- monoclinic ordered Ba$_{0.5}$Ca$_{0.5}$Zn$_2$O$_3$ (C2/m): MACE-MPA-0 (machine-learned potential) (remark: doubtful: the cell and its end members may not have kept one structure) ΔE$_{mix}$ vs. Immm BaZn$_2$O$_3$ and Immm CaZn$_2$O$_3$ 29.75 meV atom⁻¹